{"formula": "cubic AlGa3P4", "sg": "P-43m, No. 215", "xc": "DFT-PBE", "highest zone-centre vibration of the computed cell [cm⁻¹]": 417.4, "energy of mixing from GaP and AlP in the F-43m structure [meV/atom]": 2.361}
{"formula": "zinc-blende AlAs", "sg": "F-43m", "xc": "PET-OMAD-S (machine-learned potential)", "highest zone-centre vibration of the computed cell [cm⁻¹]": 374.2}
{"formula": "CdTe (cadmium telluride)", "xc": "PET-OMAD-S+D3(BJ) (machine-learned potential)", "highest zone-centre vibration of the computed cell [cm⁻¹]": 161.2}
{"formula": "cubic Cd4TeS3", "sg": "P-43m, No. 215", "xc": "Stillinger-Weber (force field)", "highest zone-centre vibration of the computed cell [cm⁻¹]": 366.3, "energy of mixing from CdTe and CdS in the F-43m structure [meV/atom]": 33.92}
{"formula": "tetragonal ZnCdGe2P4", "sg": "I-4, No. 82", "xc": "DFT-r2SCAN", "highest zone-centre vibration of the computed cell [cm⁻¹]": 394.5, "energy of mixing from CdGeP2 and ZnGeP2 in the I-42d structure [meV/atom]": 12.63}
{"formula": "SnSi", "sg": "P63mc", "xc": "PET-OMAD-S (machine-learned potential)", "highest zone-centre vibration of the computed cell [cm⁻¹]": 337.6, "energy of mixing from Si and Sn in the P63/mmc structure [meV/atom]": 137.9}
{"formula": "SrHCl", "sg": "P4/nmm", "xc": "DFT-PBE", "highest zone-centre vibration of the computed cell [cm⁻¹]": 938.8}
{"formula": "W3SeS5", "case": "sheet", "xc": "DFT (LDA)", "highest zone-centre vibration of the computed cell [cm⁻¹]": 433.2}
{"formula": "tetragonal Rb2SnBrCl5", "sg": "I4mm, No. 107", "xc": "DFT-PBE", "highest zone-centre vibration of the computed cell [cm⁻¹]": 282.9, "energy of mixing from Rb2SnCl6 and Rb2SnBr6 in the Fm-3m structure [meV/atom]": 2.283}
{"formula": "monoclinic BaSr3Si4N8", "sg": "Cm, No. 8", "xc": "PET-MAD-S 1.6 (machine-learned potential)", "highest zone-centre vibration of the computed cell [cm⁻¹]": 1080, "energy of mixing from BaSiN2 and SrSiN2 in the Cmce structure [meV/atom]": 10.22}
{"formula": "NaHg2SI", "sg": "P4/mmm", "xc": "DFT-PBE", "highest zone-centre vibration of the computed cell [cm⁻¹]": 245.1}
{"formula": "orthorhombic Mg3Cu3Ag2", "sg": "C222, No. 21", "xc": "PET-OMAD-S (machine-learned potential)", "highest zone-centre vibration of the computed cell [cm⁻¹]": 322.9, "energy of mixing from Mg3Cu5 and Mg3Ag5 in the C222 structure [meV/atom]": 25.59}
{"formula": "cubic Al3GaP4", "sg": "P-43m, No. 215", "xc": "GFN1-xTB (tight binding)", "highest zone-centre vibration of the computed cell [cm⁻¹]": 368.5, "energy of mixing from AlP and GaP in the F-43m structure [meV/atom]": -35.34}
{"formula": "hexagonal Y4SbAsS3", "sg": "P-6m2, No. 187", "xc": "DFT-r2SCAN", "highest zone-centre vibration of the computed cell [cm⁻¹]": 353.2, "energy of mixing from Y4As2S3 and Y4Sb2S3 in the P-6m2 structure [meV/atom]": 24.04}
{"formula": "Ge4SeS3", "case": "sheet", "xc": "DFT-PBE", "highest zone-centre vibration of the computed cell [cm⁻¹]": 321.0, "energy of mixing from GeSe and GeS as such sheets [meV/atom]": 4.708}
{"formula": "orthorhombic Sn3GeO8", "sg": "C222, No. 21", "xc": "DFT-PBEsol", "highest zone-centre vibration of the computed cell [cm⁻¹]": 786.8, "energy of mixing from SnO2 and GeO2 in the I41/amd structure [meV/atom]": 29.66}